Simulation summary

monoclinic Bi₂RhCoHf₂ (space group Pm) by r2SCAN → mean Bader charge on hafnium atoms 1.58 e, mean Bader charge on cobalt atoms -0.97 e, mean Bader charge on rhodium atoms -1.38 e, mean Bader charge on bismuth atoms -0.40 e
Zr8Ag (space group I4/mmm) by r2SCAN → mean Bader charge on zirconium atoms 0.16 e, mean Bader charge on silver atoms -1.31 e
orthorhombic EuTeO₃Br (space group Pnma) by r2SCAN → mean Bader charge on europium atoms 2.13 e, mean Bader charge on tellurium atoms 2.36 e, mean Bader charge on bromine atoms -0.70 e, mean Bader charge on oxygen atoms -1.26 e
tetragonal YBaB₁₂ (space group P4/mmm) by r2SCAN → mean Bader charge on barium atoms 1.38 e, mean Bader charge on yttrium atoms 1.97 e, mean Bader charge on boron atoms -0.28 e
orthorhombic In₂Eu₃P₄ (space group Pnnm) by r2SCAN+rVV10 → mean Bader charge on europium atoms 1.39 e, mean Bader charge on indium atoms 0.75 e, mean Bader charge on phosphorus atoms -1.41 e
orthorhombic IrRh₂MnO₈ (space group Cmmm) by r2SCAN+U → mean Bader charge on manganese atoms 2.03 e, mean Bader charge on rhodium atoms 1.66 e, mean Bader charge on iridium atoms 2.01 e, mean Bader charge on oxygen atoms -0.92 e
cubic ordered Ba₀.₅Sr₀.₅Ag (space group Fm3̄m) by r2SCAN → mean Bader charge on barium atoms 1.11 e, mean Bader charge on strontium atoms 1.29 e, mean Bader charge on silver atoms -1.20 e
tetragonal In₃TaTi₄ (space group I4/mmm) by r2SCAN → mean Bader charge on titanium atoms 0.96 e, mean Bader charge on tantalum atoms -0.94 e, mean Bader charge on indium atoms -0.96 e
NaTlZrF6 (space group P-31c) by r2SCAN → mean Bader charge on sodium atoms 0.91 e, mean Bader charge on thallium atoms 0.93 e, mean Bader charge on zirconium atoms 2.86 e, mean Bader charge on fluorine atoms -0.78 e
orthorhombic Cr₆HfGe₆ (space group Amm2) by r2SCAN → mean Bader charge on hafnium atoms 1.57 e, mean Bader charge on chromium atoms 0.48 e, mean Bader charge on germanium atoms -0.75 e
tetragonal Ni₇AsP₂ (space group I4/mmm) by r2SCAN → mean Bader charge on nickel atoms 0.14 e, mean Bader charge on arsenic atoms -0.25 e, mean Bader charge on phosphorus atoms -0.37 e
KHgPaCl6 (space group P-31c) by r2SCAN+rVV10 → mean Bader charge on potassium atoms 0.89 e, mean Bader charge on mercury atoms 0.07 e, mean Bader charge on protactinium atoms 2.66 e, mean Bader charge on chlorine atoms -0.60 e
hexagonal close-packed Re by r2SCAN → mean Bader charge on rhenium atoms 0.00 e
monoclinic Au₆MgSc₂ (space group C2/m) by r2SCAN → mean Bader charge on scandium atoms 1.69 e, mean Bader charge on magnesium atoms 1.63 e, mean Bader charge on gold atoms -0.84 e
orthorhombic Zn₂Ni₃Ge (space group Cmmm) by r2SCAN → mean Bader charge on nickel atoms -0.21 e, mean Bader charge on zinc atoms 0.28 e, mean Bader charge on germanium atoms 0.09 e
hexagonal SnAlTi₆ (space group P6̄m2) by r2SCAN → mean Bader charge on titanium atoms 0.51 e, mean Bader charge on aluminum atoms -1.19 e, mean Bader charge on tin atoms -1.87 e
tetragonal Fe₅VZr₄ (space group P4/mmm) by r2SCAN → mean Bader charge on zirconium atoms 1.21 e, mean Bader charge on vanadium atoms 0.73 e, mean Bader charge on iron atoms -1.11 e
tetragonal Ga₃CoSc₄ (space group P4/mmm) by r2SCAN → mean Bader charge on scandium atoms 1.41 e, mean Bader charge on cobalt atoms -1.53 e, mean Bader charge on gallium atoms -1.37 e
LiCuP3O9 (space group P-1) by r2SCAN+U → mean Bader charge on lithium atoms 0.92 e, mean Bader charge on copper atoms 1.39 e, mean Bader charge on phosphorus atoms 3.89 e, mean Bader charge on oxygen atoms -1.55 e
hexagonal CuCr₃Ta₂ (space group P6₃/mmc) by r2SCAN → mean Bader charge on tantalum atoms 0.70 e, mean Bader charge on chromium atoms -0.17 e, mean Bader charge on copper atoms -0.88 e
CaSn2Cl6 (space group P21/c) by r2SCAN+rVV10 → mean Bader charge on calcium atoms 1.61 e, mean Bader charge on tin atoms 1.35 e, mean Bader charge on chlorine atoms -0.72 e
CrCo3As4 (space group Pm) by r2SCAN → mean Bader charge on chromium atoms 0.93 e, mean Bader charge on cobalt atoms 0.20 e, mean Bader charge on arsenic atoms -0.38 e
tetragonal SnGa₆Mg (space group P4/mmm) by r2SCAN → mean Bader charge on magnesium atoms 1.56 e, mean Bader charge on gallium atoms -0.28 e, mean Bader charge on tin atoms 0.10 e
rhombohedral Ni₂Co₇La₃ (space group R3̄m) by r2SCAN → mean Bader charge on lanthanum atoms 1.16 e, mean Bader charge on cobalt atoms -0.38 e, mean Bader charge on nickel atoms -0.40 e